Computed values

Q: What does r2SCAN meta-GGA give for Au replacing Zr at the I_2 fault, (0001) plane, in Zr in P6₃/mmc, hexagonal?
A: The distance from Au to its nearest atom (on the site nearest the fault plane) is 3.144 Å, the distance from Au to its nearest atom (far from the fault) is 3.121 Å and the relaxation volume (far from the fault) is -9.8 Å³.

Q: What does r2SCAN meta-GGA give for the asymmetric 33.6° grain boundary (-2 -13 5)/(-3 -3 2) (Σ33) in CsCl-type NiAl (remark: not checked against measurements)?
A: The grain boundary energy is 1.29 J/m².

Q: What does CCSD(T)//ωB97X-D3(BJ) give for gaseous BH2Me (name: methylborane)?
A: The vertical ionization energy is 12.13 eV and the adiabatic ionization energy is 10.95 eV.

Q: What does r2SCAN+rVV10//rev-vdW-DF2 give for the reaction Ru(EtCp)(dmpd)* → Ru(CH3C(CH)CHC(CH2)CH3)(EtCp)* + H* on Ru(10-15) (dmpd: 2,4-dimethylpentadienyl) (remark: the same calculation in rev-vdW-DF2 missed its lab check)?
A: The activation barrier from the adsorbed reactant is 0.36 eV and the energy of the transition state relative to the gas-phase reactant is -4.34 eV.

Q: What does ωB97M-V//ωB97X-D3(BJ) give for WHCl₂⁻(g) → WCl₂⁻(g) + H(g) (remark: not checked against measurements; a ground state's spin is unsure)?
A: The dissociation energy at 0 K is 2.64 eV.

Task: estimate the r2SCAN with semicore states result for a Ga atom (bonded to 4 O at 1.78 to 1.90 Å) in amorphous ternary oxide containing indium and gallium in a mole ratio of 3 to 1 (pristine, quenched model 4) (remark: such values missed their lab check; a learned potential made the glass).
Answer: quadrupole coupling C_Q of ⁷¹Ga -19.6 MHz

Task: estimate the r2SCAN meta-GGA result for Pb-doped monoclinic HfO₂ (P21/c) with Pb on 3.12% of cation sites and charge-compensating vacancies on 1.56% of O sites (stress-free, Hf₃₁PbO₆₃ SQS supercell, one configuration).
Answer: mean static permittivity (at fixed strain) 18.3, lowest principal static permittivity (at fixed strain) 15.3, middle principal static permittivity (at fixed strain) 19.2 and highest principal static permittivity (at fixed strain) 20.3

Task: estimate the BEEF-vdW on rev-vdW-DF2 geometries result for an ordered monolayer of the alcohol C10H5F17O (R-OH → RO* + H*, R = 1H,1H,2H,2H-perfluorodecyl, H* on a surface anion) on bare Cu2O(111) (remark: not checked against measurements; a non-stoichiometric surface may be more stable; a small difference, which magnifies errors; at one density or more, protons moved, so the layer isn't quite the equation's product; at one density or more, includes a rearrangement of the surface).
Answer: reaction energy per added molecule (on going from 2.15 to 3.23 per nm², negative if favourable) -2.3 eV

Task: estimate the ωB97M(2)//PBE0-D3(BJ) result for the gas-phase reaction ZnCl(OCH2CF3) → ZnCl + OCH2CF3 (remark: not checked against measurements).
Answer: bond dissociation enthalpy at 298 K 369.6 kJ/mol

Task: estimate the a collision-limit estimate on r2SCAN-D4//PBE0-D3(BJ) result for the gas-phase reaction Rh(hfac)(chd) → Rh(chd) + hfac (chd: 1,3-cyclohexadiene, hfac: hexafluoroacetylacetonato) (remark: not checked against measurements; a structure keeps a stray imaginary mode).
Answer: log10 of an upper bound on the high-pressure rate constant in s⁻¹ (200 °C) -33.3, log10 of an upper bound on the high-pressure rate constant in s⁻¹ (300 °C) -23.6 and log10 of an upper bound on the high-pressure rate constant in s⁻¹ (400 °C) -16.8

Task: estimate the r2SCAN+rVV10 result for the reaction SnCl* + F* + HCl(g) → SnCl2* + HF(g) at a top Sn atom (originally bonded to 5 O and 1 F) on fluorinated (110) surface of rutile SnO₂ bearing 9.3 F atoms per nm² (surface unit cell of 1.29 nm²) (remark: not checked against measurements; a state may be metastable; sensitive to the slab's thickness).
Answer: reaction energy of the ligand's uptake 2.51 eV

Task: estimate the HSE06 hybrid DFT result for a carbon vacancy next to a nitrogen substitutional on carbon in 4H-SiC (4H polytype, charge 0, spin 1/2, on the hexagonal site of C and the quasi-cubic site of C, about Cs symmetry, nucleus: N with 3 Si at 1.79 to 1.80 Å, part of the defect, 3.62 Å from the atom with the most spin).
Answer: isotropic ¹⁴N hyperfine coupling a -2.42 MHz, axial ¹⁴N hyperfine coupling b (A∥ = a + 2b) -0.20 MHz, quadrupole coupling eQVzz/h of ¹⁴N -1.88 MHz, field-gradient asymmetry η 0.08, net spin on the atom (in its Voronoi cell) -0.005 electrons and net s spin on the atom (in its PAW sphere) -0.001 electrons

Q: What does DFT (PBEsol) give for the Σ87 (11 -7 2)[11-2] symmetric tilt grain boundary in bcc W (remark: not checked against measurements)?
A: The work of separation is 5.11 J/m².

Q: What does r2SCAN meta-GGA give for an O atom (bonded to 1 In, 1 Ga and 2 Zn; 3.86 Å from the defect) at interstitial H (charge +1; as a hydroxyl; nearest metals Zn at 2.2 Å, In at 2.6 Å, Ga at 2.7 Å, In at 2.8 Å and Ga at 2.9 Å) in non-crystalline InGaZnO₄ (remark: such values missed their lab check; a learned potential made the glass)?
A: The quadrupole coupling C_Q of ¹⁷O is -2.09 MHz and the field-gradient asymmetry η is 0.86.

Task: estimate the r2SCAN-D4//ωB97X-D3(BJ) result for the gas-phase electron-impact dissociative ionization W(CF₃)Cl₅ + e⁻ → Cl⁺ + W(CF₃)Cl₄ + 2e⁻ (remark: not checked against measurements).
Answer: thermochemical threshold energy at 0 K 15.51 eV

Task: estimate the HSE06//r2SCAN+rVV10 result for the reaction H(surface) + 1/2 I2(g) → I(surface) + 1/2 H2(g) on I-exchanged Ge(111):H (one H per top Ge atom) with 7.2 H per nm² converted to I (surface unit cell of 1.25 nm²) (remark: r2SCAN+rVV10 missed its lab check on metals).
Answer: mean reaction energy (from zero up to this coverage) -0.59 eV

Q: What does r2SCAN meta-GGA give for Sc substituting for Al at the (110) antiphase boundary in Ru-Al compound RuAl in Pm3̄m, cubic (1/2[11̄1] translation, with the structure then moved off ideal parallel to the fault plane) (remark: not checked against measurements)?
A: The segregation energy (on the site nearest the fault plane, negative if bound) is -0.366 eV.

Q: What does ωB97M-V//ωB97X-D3(BJ) give for the gas-phase dissociative electron attachment e⁻ + P(tBu)Cl2 → P(tBu)Cl + Cl⁻ (remark: not checked against measurements)?
A: The thermochemical threshold energy at 0 K is -0.03 eV.

Task: estimate the r2SCAN meta-GGA result for Pd/Si-terminated Fe2P-type Pd2Si(0001) under a thin melt-quenched SiO2 layer (layer of 39 atoms per nm², mean of 2 samples, cut with its top layer 1.75 Å above the next (Pd/Si) layer, termination variant 1, 145 Å² surface cell) (remark: not checked against measurements; a learned potential made the layer).
Answer: fraction of reflected electrons that keep their in-plane wavevector 0.51 and fraction of electrons reflected into another band 0.40

Q: What does DFT-LDA give for Be-doped wurtzite Zn₀.₆₇Mg₀.₃₃O with Be on 16.7% of cation sites (stress-free, Zn₂₄Mg₁₆Be₈O₄₈ SQS supercell, one configuration) (remark: not checked against measurements)?
A: The electromechanical coupling kt² is 11.3 %.

Q: What does rev-vdW-DF2 on r2SCAN+rVV10 geometries give for one Ne atom on free-standing monolayer 1H-WSe2 with two Se vacancies, one in each face and as close as they can be (remark: r2SCAN+rVV10 missed its lab check on the few such cases measured)?
A: The adsorption energy (in its physisorption well, negative if bound) is -0.060 eV.

Q: What does r2SCAN+rVV10 give for a C atom (bonded to 3 H and O) of intact adsorbed MeOH on clean anatase-TiO₂(101) slab (adsorbate coverage of 0.86 per nm²)?
A: The bond length C-H is 1.09 Å, the bond length C-O is 1.44 Å and the height above the adsorbate-free surface's top heavy atom is 2.2 Å.

Q: What does DFT (PBEsol) give for monoclinic (P21/c) Hf0.5Zr0.5O2 with Ga on 6.25% of the cation sites and F on 3.12% of the anion sites (stress-free, one quasi-random Hf15Zr15Ga2O62F2 cell)?
A: The mean static permittivity (at fixed strain) is 19.0, the lowest principal static permittivity (at fixed strain) is 15.8, the middle principal static permittivity (at fixed strain) is 20.1 and the highest principal static permittivity (at fixed strain) is 21.1.

Task: estimate the PBEsol on r2SCAN geometries result for interstitial Mo in amorphous SiO₂ (q = 0, average of the lowest-energy sites of the cells) (remark: not checked against measurements; a learned potential made the glass).
Answer: solution energy (against bulk Mo) 5.43 eV and solution energy (against a free Mo atom) -1.68 eV